According to r²SCAN+U+rVV10, PbCo$_{2}$Cl$_{6}$ (space group C2/m) has an E_above_hull of 115 meV/atom, a ρ of 3.61 g/cm^3 and a SOC-corrected formation energy of -1.020 eV per atom. According to r²SCAN+rVV10, Rb$_{2}$PdBr$_{3}$Cl (space group Amm2) has a ΔE$_{f}$ of -1.4 eV per atom. At the r²SCAN+U level, Ca$_{2}$MoF$_{8}$ (space group C2/m) shows a m$_{h}$ at 2° to [100] of 5.7 m_e and a b-axis hole mass m$_{h}$,b of 6.0 m_e. At the r²SCAN level, La3Y2TaN6 (space group C2/m) shows an interband contribution to ε$_{2}$ at 3 eV of 4.3 and an interband contribution to ε$_{2}$ at 5 eV of 5.5. According to r²SCAN+rVV10 shifted to the HSE06 gap, Ca2CdCl6 (space group C2/m) has a refractive index n at 30° from [100] (λ = 589 nm) of 1.72, a n at 589 nm along the indicatrix axis 40° from the crystallographic c axis of 1.76 and an index of refraction for b-polarized light (589 nm) of 1.77. At the r²SCAN level, BaGaIrO$_{6}$ (space group P312) shows an electron effective mass m* of 21.00 m_e. According to r²SCAN, gadolinium calcium oxyborate (space group Cm) has a number of 2p electrons per oxygen atom in filled states of 5.1 and an O 2p-band center vs. VBM (occupied states) of -2.30 eV. At the r²SCAN+rVV10 shifted to the HSE06 gap level, Hg$_{5}$I$_{2}$ (space group C2/m) shows a long-wavelength refractive index of 3.50, a high-frequency relative permittivity of 12.2, a refractive index at 589 nm of 4.22, a long-wavelength refractive-index anisotropy of 0.587, a birefringence at a wavelength of 589 nm of 1.407 and a direct-transition absorption onset at α = 1 × 10⁴ cm⁻¹ of 1.22 eV. According to r²SCAN+rVV10, C9H5ClN2O2 (space group P-1) has a number of 2p electrons per nitrogen atom in filled states of 3.5, a N 2p-band center vs. VBM (occupied states) of -4.00 eV, a number of 3p electrons per chlorine atom in filled states of 5.0 and a Cl 3p-band center vs. VBM (occupied states) of -3.79 eV. At the r²SCAN+rVV10 level, C$_{15}$H$_{19}$N (space group P-1) shows a m$_{h}$ at 3° to [100] of 2.3 m_e and a hole mass 9° off [011] of 39 m_e. At the r²SCAN level, BaPt3Ag2 (space group P6/mmm) shows a bulk modulus of 124 GPa. According to r²SCAN, Hf$_{4}$S (space group P2/c) has a number of 5d electrons per hafnium atom in filled states of 3.0, an occupied Hf 5d band center relative to the Fermi level of -1.97 eV, a number of 3p electrons per sulfur atom in filled states of 4.4 and an occupied S 3p band center relative to the Fermi level of -6.32 eV. At the r²SCAN level, FeNi$_{3}$ (space group C2/m) shows an elastic constant C$_{46}$ of 26.4 GPa. At the r²SCAN level, the 119Sn Mössbauer effect in Ca$_{2}$Al$_{2}$Sn$_{2}$O$_{9}$ (space group Pbcn) shows a Sn IS vs. CaSnO$_{3}$ or SnO$_{2}$ of 0.14 mm/s, a quadrupolar splitting for Sn of -0.77 mm/s, a V$_{zz}$(Sn) of 8.31 ×10²¹ V/m² and a quadrupole asymmetry parameter for tin of 0.87. At the r²SCAN+rVV10 level, Fr$_{2}$KInSb$_{2}$ (space group Ibam) shows a V$_{zz}$(In) of -0.50 ×10²¹ V/m², a quadrupole asymmetry parameter for indium of 0.52, an absolute value of eQV_zz/h at the indium nucleus of 9.25 MHz, a position of the highest-frequency peak in the indium NQR spectrum of 1.51 MHz, a V$_{zz}$(Sb) of -25.5 ×10²¹ V/m² and a quadrupole asymmetry parameter for antimony of 0.16. According to r²SCAN+U, BaGd$_{2}$NiO$_{5}$ (space group Immm) has a bulk modulus of 139 GPa. At the r²SCAN+rVV10 level, SrGe$_{2}$As$_{2}$ (space group P4$_{2}$mc) shows a ΔE$_{f}$ of -0.6 eV per atom. According to r²SCAN, ordered NbW$_{0.5}$Mo$_{0.5}$ (space group P4/mmm) has a volume of 17 Å³/atom. At the r²SCAN+U+rVV10 level, Sr$_{2}$MnSnCl$_{8}$ (space group P2/m) shows a calculated band gap of 3.4 eV. According to r²SCAN, CsAg$_{5}$F$_{8}$ (space group C2/m) has a NN Ag–F separation of 2.12 Å and a NN Cs–F separation of 3.04 Å. According to r²SCAN, ordered BeSn$_{0.5}$Ge$_{0.5}$As$_{2}$ (space group I-4) has an elastic constant C$_{16}$ of 0.2 GPa. At the r²SCAN+U shifted to the HSE06 gap level, MnUF$_{6}$·3H$_{2}$O (space group C2/c) shows an index of refraction for b-polarized light (589 nm) of 1.54, a n at 589 nm along the indicatrix axis 23° from the crystallographic c axis of 1.54 and a refractive index n at 26° from [100] (λ = 589 nm) of 1.58. At the r²SCAN level, Tm(SeO$_{3}$)F (space group P2$_{1}$/c) shows an energy separation between the two highest valence bands of 0.00 eV. At the r²SCAN level, SrRh$_{2}$SnAs (space group P4/nmm) shows a reflectance (λ = 450 nm) of 42 %, a reflectance (λ = 550 nm) of 51 %, a reflectance (λ = 633 nm) of 55 % and a reflectance (λ = 650 nm) of 56 %. According to r²SCAN+rVV10, CsRbGeTe$_{2}$Se (space group C2/m) has an E_above_hull of 19 meV/atom, a crystal binding energy relative to isolated atoms of 3.09 eV per atom, a ρ of 4.29 g/cm^3 and a SOC-corrected formation energy of -0.862 eV per atom. According to r²SCAN, the 121Sb Mössbauer effect in AuCdSb (space group F-43m) has an antimony isomer shift referenced to InSb of -1.55 mm/s and a nuclear quadrupole coupling constant of antimony of 0.00 mm/s. According to r²SCAN+rVV10, CaLa$_{2}$AlN (space group P4/mmm) has a bulk modulus of 67 GPa. At the r²SCAN level, La$_{4}$CoSnSb (space group Cmcm) shows a reflection dip wavelength λ$_{dip}$ of 440 nm and a reflectivity at the dip of 40 %. According to r²SCAN, Ba$_{2}$Zn$_{3}$ (space group Immm) has a N(E$_{F}$) of 0.56 per eV per atom. According to r²SCAN+rVV10, Pd$_{2}$CrTe$_{6}$ (space group C2/m) has an absolute value of eQV_zz/h at the chromium nucleus of 3.44 MHz and a position of the highest-frequency peak in the chromium NQR spectrum of 1.72 MHz. At the r²SCAN+SOC level, Ra$_{4}$SrH$_{10}$ (space group R-3m) shows a spin-splitting energy ΔE (VB) of 0.00 meV, a spin-splitting parameter α of the valence band of 0.00 eV Å, a conduction-band spin splitting of 0.00 meV and a spin-splitting strength α in the conduction band of 0.00 eV Å. At the r²SCAN+rVV10 level, La$_{6}$PSe$_{3}$S$_{2}$ (space group C2/m) shows a reflectance (λ = 450 nm) of 19 %, a reflectance (λ = 550 nm) of 11 %, a reflectance (λ = 633 nm) of 24 % and a reflectance (λ = 650 nm) of 33 %.